[ωB97M-V/SMD//B3LYP-D4 with no outer waters] aqueous [Cu(C7H5O2)(H2O)2], T-shaped, singlet, ligand bound by 1 carboxyl O; ligand, in any protonation state: benzoate: E(HOMO) = -8.640 eV, LUMO energy level (E_LUMO, potentially a diffuse state) = 0.585 eV, solvation energy from a continuum solvent model = -88.3 kJ mol⁻¹, molecular dipole moment = 8.37 D
[r²SCAN + spin-orbit coupling + Boltzmann transport with a constant relaxation time] Heusler InNi₂Zr (Fm3̄m), r2SCAN lattice parameters and atomic positions (remark: the same calculation in r2SCAN missed its lab check on Hall coefficients for a constant mean free path; the mean Hall coefficient's sign depends on the scattering that is assumed): normal Hall coefficient at 295 K (low field, negative for n-type conduction) = 0.099 ×10⁻¹⁰ m³/C
[rev-vdW-DF2] reaction Ti(N(CH3)2)2Cp(NH)* → Ti(N(CH3)2)2CpN* + H* on N/Ti-terminated TiN(100): length of the breaking N-H bond in the transition state = 1.45 Å, absolute value of the transition-state imaginary frequency, frozen slab = 1242 cm⁻¹, net charge on the adsorbate at the saddle point (Bader partitioning) = -0.75 e, ZPE difference between transition state and initial state = -0.08 eV
[DFT (LDA)] HfO₂:Ce in the polar orthorhombic phase at 12.5% cation substitution, the dopants filling adjacent (010) cation planes in turn, Hf₂₈Ce₄O₆₄ cell at zero stress, coherent polarization reversal in which polar layers become spacers and vice versa (remark: not checked against measurements; the band's highest image may be no saddle; another path to the same state is lower): polarisation switching barrier = 111.8 meV per formula unit
[harmonic transition-state theory on optB88-vdW//rev-vdW-DF2] AlH₃Br* ⟶ AlH₃* + Br* at the Al-terminated (110) facet of γ-phase TiAl (remark: the same calculation in rev-vdW-DF2 missed its lab check on barriers): log10 of the reverse rate constant in s⁻¹ at 300 °C, per site at unit coverages = 12.1
[DFT-r2SCAN] substitutional Cl on the O site in a Mo(110)/monoclinic HfO₂(010)/Mo(110) stack with 5.6 excess O atoms per nm², 3-fold Hf-coordinated site in m-HfO₂, 10.1 Å from the electrode's outermost plane at interface 1, 9.4×10¹³ cm⁻² (remark: one site in one model; not checked against measurements): E_f at the electrode's E_F (Cl₂ and O₂ molecule references) = 5.10 eV
[LC-ωPBE-D3(BJ)/SMD//B3LYP-D4] aq. reaction forming W(O)₂(OH)₂ plus W(O)₂(OH)(OOH) from H₂O₂ plus W(O)₂(OH)(OW(O)₂(OH)), un-ionized molecules at 1 M in pure water, without explicit solvation (remark: checked against only a few measurements): free energy of reaction ΔG_r (T = 25 °C) = 25.3 kJ mol⁻¹
[DFT-r2SCAN] O interstitial in amorphous In-Ga-Zn-O (In:Ga:Zn = 1:4:1), at a site where it rests at charge 0 as a peroxide ion, with O bonded to Zn at 1.96 Å, Ga at 2.08 Å, and O bonded to Ga at 1.88 Å, Zn at 2.08 Å (remark: a learned potential made the glass; not checked against measurements, and a related check on crystals missed; a single hole may be bound too weakly; one site in one model): transition level ε(−1/0) measured down from the CBM = 0.59 eV, transition level ε(−2/−1) measured down from the CBM = 0.68 eV, transition level ε(−1/0) measured from the VBM = 1.30 eV, transition level ε(−2/−1) measured from the VBM = 1.20 eV
[HSE06-D3(BJ)//r²SCAN+rVV10] hydroxylated (0001) slab of hexagonal La₂O₃ bearing 10.0 OH per square nanometer of surface, reaction O-H* + Ta(NtBu)(NEt2)3 → O-Ta(NtBu)(NEt2)2* + HNEt2 (first ligand exchange), 1.20 nm² surface cell (remark: not checked against measurements; includes a rearrangement after desorption): E_des of the gaseous product = -0.71 eV
[ωB97M-V//ωB97X-D3(BJ)] gas-phase abstraction pathway from SiH(CH₃)₃ + OH to SiH(CH₂)(CH₃)₂ + H₂O: ΔH_rxn at 298 K = -65.5 kJ mol⁻¹, reaction Gibbs energy Δ_rG at 100 °C and 1 bar = -74.1 kJ mol⁻¹, reaction Gibbs energy Δ_rG at 200 °C and 1 bar = -76.3 kJ mol⁻¹, reaction Gibbs energy Δ_rG at 300 °C and 1 bar = -78.4 kJ mol⁻¹, reaction Gibbs energy Δ_rG at 400 °C and 1 bar = -80.5 kJ mol⁻¹
[scalar-relativistic ωB97M-V] an isolated pair of neutral C and Se atoms, lowest electronic state found, head-on collision, by centre-of-mass energy (remark: not checked against measurements): minimum internuclear distance at a collision energy of 1000 eV = 0.3759 Å, minimum internuclear distance at a collision energy of 3000 eV = 0.2298 Å
[PBE0-D3(BJ)] gas-phase reaction YCp2(NEtMe) → YCp2 + NEtMe (remark: not checked against measurements): bond-breaking enthalpy at 298 K = 333.9 kJ mol⁻¹, ΔS(298 K, 1 bar) for the reaction = 205 J/(mol K)
[PBE0-D3(BJ)] gaseous LuI3: central-atom-to-ligand Lu-I distance = 2.752 Å, intrinsic atomic orbital (IAO) charge of the central Lu atom = 0.93 e, q_Bader(Lu), central atom = 1.94 e
[RPBE] Mg at the Σ9 (114)[11̄0] symmetric tilt boundary in body-centred cubic Mo, solute coverage 1.19 atoms/nm² (remark: the same calculation in r2SCAN missed its lab check): impurity segregation energy at its preferred segregation site, relative to its preferred site in bulk molybdenum (negative if bound) = -1.07 eV
[DFT-PBEsol] a single Mo adatom on Ta(110) under 1.5% of biaxial compression (remark: the same calculation in r2SCAN+rVV10 missed its lab check on metal adatoms): ΔE_ads from the free atom (negative = exothermic) = -5.832 eV
[ωB97M-V/SMD//B3LYP-D4] Ti–O bond cleavage in Ti(OH)₃-OTi(OH)₃ (a cluster model of TiO₂) by OH⁻ in aqueous solution, hydrolytic pathway, 1 M etchant, 3 added explicit waters (remark: this method missed its lab check; includes the metal's uptake of water; the metal may hold too few waters; forms with a further bridge, which can be much lower, were left out): reactant complex (RC) electronic energy relative to infinitely separated reactants = -140.5 kJ mol⁻¹, transition-state electronic energy for Ti–O bond cleavage relative to separated reactants = -101.9 kJ mol⁻¹, electronic energy of the product complex relative to the isolated reactants = -108.0 kJ mol⁻¹
[optB88-vdW//rev-vdW-DF2] elementary step C₂H₂_ad → 2 CH_ad on Ir(111) with a B precoverage of 23.3 × 10¹⁴ atoms/cm², surface cell area 1.03 nm² (remark: the same calculation in rev-vdW-DF2 missed its lab check on clean surfaces' barriers; the saddle has no imaginary mode on a rigid slab; the surface itself rearranges; the layer rearranges into a higher form than its reference, and a lower one may exist; the search may have missed a lower arrangement of the layer): E_TS relative to the gas-phase reactant = -2.56 eV
[r²SCAN+rVV10] Rh(111) under a methylated silica monolayer that faces it with 4 metal-bound oxygens per Si8O12 cell, model low-k film (remark: an idealized interface): shortest Rh–O separation = 2.13 Å, shortest Rh–Si separation = 3.25 Å, work function including the monolayer's own dipole = 3.89 eV, Bader charge of the monolayer per cell = -2.25 e
[LAK on r²SCAN geometries] amorphous gallium-zinc oxide (1:1 Ga:Zn), O atom (neighbours Ga at 1.83 Å (which has 4 O), Zn at 1.88 Å (3 O), Zn at 2.02 Å (4 O); 2.81 Å from the defect) at an O vacancy (charge +1; the missing O was bonded to 2 Ga and 1 Zn; nearest metals Zn at 1.5 Å, Ga at 1.8 Å, Ga at 3.0 Å, Ga at 3.1 Å and Ga at 3.3 Å) (remark: not checked against measurements; a learned potential made the glass; this form is never the stable one in HSE06): A_iso(¹⁷O) = -91.0 MHz, smallest-magnitude principal value of the ¹⁷O hyperfine tensor = -74.0 MHz, ¹⁷O HFC tensor principal value of intermediate magnitude = -75.0 MHz, largest-magnitude ¹⁷O A-tensor principal component = -126 MHz
[DFT-r2SCAN] amorphous InGaZnO₄, O atom (bonded to 1 In and 2 Ga; 2.91 Å from the defect) at interstitial H (charge -1; as H on metal; nearest metals In at 1.8 Å, In at 2.0 Å, Ga at 3.0 Å, Ga at 3.0 Å and In at 3.1 Å) (remark: not checked against measurements; a learned potential made the glass; usually not the lowest form at this charge; includes a lasting rearrangement of the glass; without the cell's charged background, about 0.2 eV higher per unit of positive charge; with the core hole its sign may differ): initial-state O 1s core-level shift (CLS) from the mean O binding energy in the defect-free film = -0.22 eV, initial-state O 1s core-level shift (CLS) from the same atom's binding energy in the pristine structure = -0.26 eV
[LAK] Al on Ti's site in a stack of orthorhombic Hf0.5Zr0.5O2 between TiN(111) electrodes with 5.6 more O per nm², in the electrode's outer plane at interface 1, at a site bonded to 3 N + 3 O, 6.3×10¹³ per cm² (remark: one site in one model; the oxide holds a little charge at the Fermi level; only its sign was checked against measurements): ΔΦ_e, positive for increasing effective work function = -0.03 eV
[HSE06 on r²SCAN geometries] amorphous In-Ga-Zn oxide (In:Ga:Zn = 3:2:1), O vacancy (charge +1; the missing O was bonded to 3 In and 1 Ga; nearest metals In at 1.9 Å, In at 2.3 Å, In at 2.5 Å, Ga at 2.8 Å and In at 3.8 Å) (remark: not checked against measurements; a learned potential made the glass; it may ionize in a larger cell; this form is never the stable one in HSE06): rms width of the whole ESR spectrum from In, Ga and H hyperfine coupling = 263.4 mT, standard deviation of the complete electron paramagnetic resonance line shape from hyperfine coupling to all indium, gallium and hydrogen nuclei but the single largest contributor = 76.0 mT, fractional spin participation ratio in a supercell of approximately 170 atoms = 0.054
[r²SCAN+rVV10] one Al atom on free-standing monolayer h-BN with a six-atom hole (one ring), where it lands, in a periodic sheet of 66 atoms: absolute HOMO level on the vacuum scale, atom side = -5.15 eV, lowest unoccupied level relative to vacuum on the atom side = -4.00 eV
[r²SCAN + transition-state theory with r²SCAN vibrations] vanadium disilicide (P6₂22), V-rich by 0.2 at.% (remark: this method missed its lab check on diffusion in compounds; leaves out a mechanism that could be faster; a lower path may exist): E_a(Si, ∥ c, 300 °C) for net transport, non-tracer = 2.28 eV, log10 D_Si (cm²/s) at 100 °C, ∥ c, net transport, not tracer = -33.0, log10 D_Si (cm²/s) at 300 °C, ∥ c, net transport, not tracer = -22.3, log10 D_Si (cm²/s) at 400 °C, ∥ c, net transport, not tracer = -19.3, D_0 of Si for net transport (not tracer), ∥ c = 0.006 cm²/s, activation volume for net-transport (non-tracer) diffusion of Si along the c axis = 0.89 atomic volumes
[r²SCAN on PBEsol geometries] ditantalum nitride (P3̄m1), Ti randomly substituted for Ta, 5% of Ta sites, equivalent to 3.0 per 100 total lattice sites: estimated relative weight of Ta states in the Fermi-level PDOS = 90 %, estimated relative weight of N states in the Fermi-level PDOS = 5 %, estimated relative weight of Ti states in the Fermi-level PDOS = 5 %
[transition-state theory on ωB97M-V//r²SCAN+rVV10 with a CCSD(T) cluster correction] otherwise H-covered Si(001) with a (2×1) reconstruction, reaction C2H2(g) → C2H2* (addition to dangling bonds; one C atom bonds to each site) at the two atoms of one dimer (bare Ge and bare Ge), 2.36 nm² surface cell (remark: r2SCAN+rVV10 missed its lab check on barriers): log k (base 10, s⁻¹) referenced to the adsorbed state, T = 800 °C = 10.1, log k (base 10, s⁻¹) referenced to the adsorbed state, T = 1000 °C = 10.4
[ωB97X-D3(BJ)] intermediate in the gas-phase formation of NbHI₄ and BH₂I from NbI₅ and BH₃ via ligand exchange, singlet, both breaking and forming bonds present: r_Nb–I (bond cleaved in the reaction) = 2.78 Å, Mayer bond order of the reaction's scissile Nb–I bond = 0.79, r_B–H (bond cleaved in the reaction) = 1.28 Å, Mayer bond order of the reaction's scissile B–H bond = 0.56, Nb-H internuclear distance for the bond formed in going from reactants to products = 1.95 Å, MBO(Nb–H) for the bond formed during the reaction = 0.35
[scalar-relativistic r²SCAN] pair of neutral Na and Hf atoms in vacuum, lowest state found, referenced to the free atoms (remark: not checked against measurements; lacks spin-orbit coupling, which matters here): interatomic potential energy U(r) at r = 2.6 Å = 0.070 eV, interatomic potential energy U(r) at r = 2.8 Å = -0.170 eV
[r²SCAN+rVV10] H/Si(001)-(2×1) (fully covered apart from the reacting sites), band of the Si-Cl stretch of Cl bonded to Si (mixed with the motion of the slab's own bonds; 2 modes per cell) at the reacting site after the step SiH2Cl2(g) → SiH2Cl* + Cl* (at the two atoms of one dimer (bare Si and bare Si)), cell area 2.4 nm² (remark: not checked against measurements; this method's intensities are noisy on Si and Ge, and weak ones by twofold or more; the product may have lower forms): IR intensity per cell with the field normal to the surface = 35 km/mol
[HSE06 on r²SCAN geometries] amorphous gallium-zinc oxide (1:5 Ga:Zn), Zn atom (neighbours O at 1.92, 1.95 and 1.96 Å; nearest metal Zn at 2.53 Å; 2.18 Å from the defect) with the most spin in its sphere at an O vacancy (charge +1; the missing O was bonded to 5 Zn; nearest metals Zn at 2.2 Å, Zn at 2.2 Å, Zn at 2.3 Å, Zn at 2.4 Å and Zn at 2.7 Å) (remark: a learned potential made the glass; it may ionize in a larger cell; this form is never the stable one in HSE06): s-orbital spin population in the atom's PAW sphere = 0.057 electrons, on-site p spin magnetisation within the PAW radius = 0.051 electrons, d-projected spin population within the atomic PAW sphere = 0.009 electrons
[harmonic free energies on r²SCAN+rVV10//rev-vdW-DF2] an adlayer of NH3 on Si-terminated TiSi(210) (axes b < c < a), 0.97 nm² cell (remark: not checked against measurements; rough, and ignores reactions): equilibrium adlayer density at 200 °C in 10 Pa NH₃ = 2.1 per nm², equilibrium adlayer density at 300 °C in 10 Pa NH₃ = 0.0 per nm², equilibrium adlayer density at 400 °C in 10 Pa NH₃ = 0.0 per nm²
[DFT-r2SCAN] amorphous indium-gallium oxide (3:1 In:Ga), O atom (bonded to 4 In; 3.26 Å from the defect) at interstitial H (charge -1; as a hydroxyl; nearest metals Ga at 2.5 Å, In at 2.6 Å, In at 2.9 Å, Ga at 3.0 Å and In at 3.1 Å) (remark: not checked against measurements; a learned potential made the glass; metals trap two of the electrons, and in HSE06 such forms are almost never as stable as charge +1; without the cell's charged background, about 0.2 eV higher per unit of positive charge; with the core hole its sign may differ): initial-state O 1s core-level shift (CLS) from the mean O binding energy in the defect-free film = -0.12 eV, initial-state O 1s core-level shift (CLS) from the same atom's binding energy in the pristine structure = -0.05 eV